Fe4PtPd [F-43m], +2% uniaxial strain along [001], other dimensions held by MACE-MPA-0 (machine-learned potential) → energy difference ΔE with respect to the unstrained lattice 4.020 meV per atom, uniaxial stress σ (positive in tension) 4.795 GPa
InGa2TeSe2, isolated sheet, ΔL/L_0 = +3% along the in-plane direction orthogonal to a shortest lattice vector, other dimensions clamped by HSE06@PBE → computed minimum direct energy gap 1.709 eV
Tl2Cu3Se4 [Fmmm, No. 69] by rMGGAC → mean density of states in a window of roughly ±0.2 eV centred on E_F 0.675 states/eV per atom
MnPdSeS3 [Cm] by r2SCAN+rVV10 (remark: doubtful: it includes the strain energy of another functional's geometry) → E_f -0.53 eV/atom
VMoPt14 [Imm2, No. 44] by r2SCAN → density ρ 19.69 g/cm³, average nearest-neighbour interatomic distance 2.734 Å, lattice parameter a 5.510 Å, cell length b 9.218 Å, c-axis length 9.557 Å, average distance from the Pt site to its 12 nearest neighbors 2.780 Å
A15 Mo3Al, under uniaxial strain of -1% in the [111] direction by r2SCAN → lattice parameter a 4.944 Å, density ρ 8.654 g/cm³, average nearest-neighbour interatomic distance 2.543 Å, shortest Al–neighbor distance in the first coordination shell 2.755 Å, distance from Al to its farthest first-shell neighbor 2.772 Å, strain averaged over the two transverse directions 0.302 %; vs expt.: unstrained Mo3Al (A15, Pm-3n): a = 4.95 Å; unstrained Mo3Al (Pm-3n): density = 8.619 g/cm³ (X-ray)
NbNi4Al [F-43m, No. 216] by MS-PBEl → E_f -0.33 eV/atom
AlB6As7 [R3, No. 146] by PBEsol → cell volume per atom 14.8 Å3/atom
Ir8Ge [I4/mmm, No. 139], under biaxial strain of +1% in the (110) plane by r2SCAN → computed energy band gap 0.00 eV
Sc2Ir4SnGe [P4/nmm, No. 129] by r2SCAN → E_f -0.73 eV/atom
Pb3Zn2STe4 [R3m, No. 160] by PBEsol → cell volume per atom 27.7 Å3/atom
Ga2TeS [R3m, No. 160], under uniaxial strain of -2% in the [1-100] direction by r2SCAN+D3(BJ) → cell volume per atom 25.6 Å3/atom